First-principles data

r²SCAN+rVV10 gives glassy Al-Hf-O-N (cation ratio Al:Hf = 56:44, N/(N+O) = 0.13) (remark: a learned potential made the glass) an electronic dielectric constant of 3.89 and a static dielectric constant of 15.7.
r²SCAN+rVV10 predicts that glassy Si₀.₆₄Zn₀.₂₃Zr₀.₁₃Ox (remark: a learned potential made the glass) has a mean Born charge (O) of -1.79 e, a mean Born charge (Si) of 3.31 e, a mean Born charge (Zn) of 2.03 e and a mean Born charge (Zr) of 4.44 e.
r2SCAN meta-GGA gives amorphous In51Zn37Ga12 oxide (remark: a learned potential made the glass) a static dielectric constant of 15.714.
r2SCAN meta-GGA predicts that glassy Al₀.₅₃B₀.₄Si₀.₀₇Ox (remark: a learned potential made the glass) has a static dielectric constant of 5.754.